Simulation summary

Within r2SCAN+rVV10 on r2SCAN geometries, an Mo atom inserted into amorphous Hf2Si2O5N2 (charge q = 0, average of all cells) (remark: not checked against measurements; a learned potential made the glass) is found to have a barrier to diffuse 10 Å from its lowest-energy site of 2.56 eV.
Within harmonic transition-state theory on rev-vdW-DF2, the reaction cyclo[CH2CHCHCHCHCH]* → C6H6* + H* on Si/Ti-terminated Ti5Si3(0001) (remark: this method missed its lab check on barriers; the program warned about an electronic state) is found to have a decadic logarithm of the forward rate coefficient in s⁻¹ at 200 °C of 8.3, a decadic logarithm of the forward rate coefficient in s⁻¹ at 300 °C of 9.2, a decadic logarithm of the forward rate coefficient in s⁻¹ at 400 °C of 9.9 and a 300 °C reverse rate constant per site at unit coverages, log10(k/s⁻¹) of -3.1.
the reaction Ta(CH3)3Cl2* → Ta(CH2)(CH3)2Cl2* + H* on Si-terminated TaSi2(10-12) precovered with 13.8 H per nm² (1.53 nm² cell) was studied in rev-vdW-DF2 (remark: this method missed its lab check on clean surfaces' barriers; the surface itself rearranges), where its intrinsic activation energy of the surface step, from the adsorbed reactant equals 1.86 eV and its transition-state energy referenced to the vapor-phase reactant equals 1.28 eV.
A surface Ga atom (bonded to 3 O, and to Cl of the adsorbate; 0.1 Å above the adsorbate-free surface's top heavy atom; Ga-O 1.77 to 1.91 Å, Ga-adsorbate Cl 2.31 Å; one of 2 alike) beside reacted HfCl4 (split into Cl3Hf (on Ga and O) and Cl (on Ga)) on clean (010) surface of β-Ga2O3 (adsorption density 0.73 nm⁻²) was studied in r2SCAN ΔSCF on r2SCAN+rVV10 geometries (remark: its lab check passed, but had no case like this; the surface is metastable, as it has a lower form; other products may be lower), where its ΔE_B(Ga 2p3/2) relative to the substrate line equals 0.14 eV, its Ga 2p3/2 BE shift from the substrate line (initial-state part only) equals 0.22 eV and its final-state term of ΔE_B(Ga 2p3/2) relative to the substrate peak equals -0.08 eV.
Within G0W0@ωB97X-D3(BJ)//ωB97X-D3(BJ), gaseous SeH(NH2) (name: amidohydridoselenium) (remark: not checked against measurements) is found to have an electron binding energy of occupied level 6, numbered downward from the highest with degenerate levels taken together of 22.0 eV and an electron binding energy of occupied level 7, numbered downward from the highest with degenerate levels taken together of 27.7 eV.
The band of the Ir-C stretch of CH2 bonded to C and Ir (one mode per cell) at the reacting site after the step Ru(EtCp)2 → C14H17Ru* + H* (Ru(EtCp)2 dissociates at a C-H bond of an ethyl's CH3) on Ir(111)-(2×2)-O (fcc hollow, 1/4 ML) (cell area 1.0 nm²) was studied in rev-vdW-DF2 (remark: such values missed their lab check in r2SCAN+rVV10; the product may have lower forms), where its harmonic vibrational frequency equals 529 cm^-1.
Within ωB97M-V/SMD//B3LYP-D4, Mo–O bond cleavage in MoO2(OH)-OMoO2OH (MoO3 cluster model) by HO2⁻ in aqueous solution with the anion's O–O bond left intact (explicit solvation by 3 further H2O, 1 mol dm⁻³ etchant, mechanism in which the metal first coordinates the new ligand) (remark: this method missed its lab check; includes the metal's uptake of water; the metal may hold too few waters; forms with a further bridge, which can be much lower, were left out) is found to have a G(reactant complex) − G(separated reactants) at 25 °C of -78.6 kJ mol⁻¹, a Gibbs free energy at 25 °C of intermediate Int1 (after the metal binds a new ligand other than water, before bond cleavage) referenced to the infinitely separated reactants of -79.5 kJ mol⁻¹, a free energy of the hydrogen-transfer transition state TS2 with respect to the isolated reactants at 25 °C of -62.9 kJ mol⁻¹, a G(INT2) − G(separated reactants) at 25 °C (bond intact, new non-aqua ligand on the metal) of -97.0 kJ mol⁻¹ and a free energy at 25 °C of the third activated complex (cleavage of the Mo-O bond) with the separated reactants taken as zero of -46.4 kJ mol⁻¹.
Within rev-vdW-DF2, an ordered monolayer of the carboxylic acid C13H26O2 (R-COOH → RCOO* + ½ H2, R = dodecyl) on bare Cu(110) substrate (areal density 3.72 nm⁻², 1-molecule supercell) (remark: this kind of calculation missed its lab check) is found to have a coating thickness t (highest atom of the surface before coating to highest atom of the monolayer, H ignored) of 12.8 Å.
near-interface V_O, SiO2 on the polar faces of GaN (1.1 Å into the amorphous SiO2 from interface 2, the N face, (000-1), of GaN against SiO2, total charge 0, reaction: Si-Si + HF → Si-F + H-Si) was studied in r2SCAN meta-GGA (remark: one path at one site in one model; not checked against measurements), where its energy change of the reaction (products minus reactants) equals -0.01 eV.
Within r2SCAN meta-GGA, a S–C defect pair (SSi–CSi) in elemental silicon (spin magnetic moments of 1 and 0 μB in charge states +1 and 0, respectively) (remark: such values missed their lab check) is found to have an emission FWHM at 0 K for electron capture in charge state +1 of 0.13 eV.
Within r2SCAN+rVV10, sphalerite-structure AlN:Sb (4.17 at.% of cations) (cell and ions relaxed to zero stress, single Al46Sb2N48 SQS cell) is found to have a volume per cation of 21.22 Å^3.
SiH2Cl2 on hydroxylated MgO(111) (13.1 μ-OH per nm²) (coverage 1.09 per nm², reacted: split into SiH2 (on O) and 2 × Cl (unbound), 2 Si-Cl bonds opened) was studied in HSE06-D3//r2SCAN+rVV10 (remark: not checked against measurements; other products may be lower), where its reactive adsorption energy from the gas (negative if exothermic) equals -1.28 eV.